| formula | symmetry | theory | result |
|---|---|---|---|
| EuMoO<sub>4</sub>F | P2<sub>1</sub>/c, No. 14 | r2SCAN | mean Bader charge on europium atoms 2.26 e; mean Bader charge on molybdenum atoms 2.77 e; mean Bader charge on oxygen atoms -1.06 e; mean Bader charge on fluorine atoms -0.78 e |
| NH4BF4 | Pnma | r2SCAN+rVV10 | mean Bader charge on nitrogen atoms -1.14 e; mean Bader charge on hydrogen atoms 0.51 e; mean Bader charge on boron atoms 2.52 e; mean Bader charge on fluorine atoms -0.86 e |